Computed values

N₂H₄* → 2 NH₂* on Br-precovered Mo(110) (6.2 Br/nm²), 1.12 nm² cell by rev-vdW-DF2 => N···N distance in the TS, breaking bond 1.87 Å, magnitude of the imaginary vibrational wavenumber at the saddle point, slab kept rigid 546 cm^-1, net atomic Bader charges summed over the adsorbate in the transition state -0.22 e, zero-point energy correction to the forward activation energy -0.12 eV
dissociation of adsorbed NH₂N into adsorbed NH₂ and N on Ru(101̄5) by rev-vdW-DF2 => N···N distance in the TS, breaking bond 1.78 Å, magnitude of the imaginary vibrational wavenumber at the saddle point, slab kept rigid 456 cm^-1, net atomic Bader charges summed over the adsorbate in the transition state -0.78 e, zero-point energy correction to the forward activation energy -0.06 eV
NHNH* → 2 NH* on Rh(211) by rev-vdW-DF2 => N···N distance in the TS, breaking bond 1.83 Å, magnitude of the imaginary vibrational wavenumber at the saddle point, slab kept rigid 529 cm^-1, net atomic Bader charges summed over the adsorbate in the transition state -0.72 e, zero-point energy correction to the forward activation energy -0.11 eV
the reaction NHN* → NH* + N* on Ir(211) by rev-vdW-DF2 => N···N distance in the TS, breaking bond 1.77 Å, magnitude of the imaginary vibrational wavenumber at the saddle point, slab kept rigid 424 cm^-1, net atomic Bader charges summed over the adsorbate in the transition state -0.95 e, zero-point energy correction to the forward activation energy -0.04 eV
reaction N2* → 2 N* on Mo/N-terminated β-Mo2N(001) by rev-vdW-DF2 (remark: the barrier may be too low, as DFT didn't follow the whole path) => N···N distance in the TS, breaking bond 2.15 Å, magnitude of the imaginary vibrational wavenumber at the saddle point, slab kept rigid 153 cm^-1, net atomic Bader charges summed over the adsorbate in the transition state -1.73 e, zero-point energy correction to the forward activation energy -0.06 eV
elementary step N₂* → 2 N* on CoSi₂(110) with mixed Co/Si termination by rev-vdW-DF2 (remark: a much lower path may exist) => N···N distance in the TS, breaking bond 1.85 Å, magnitude of the imaginary vibrational wavenumber at the saddle point, slab kept rigid 371 cm^-1, net atomic Bader charges summed over the adsorbate in the transition state -2.66 e, zero-point energy correction to the forward activation energy -0.06 eV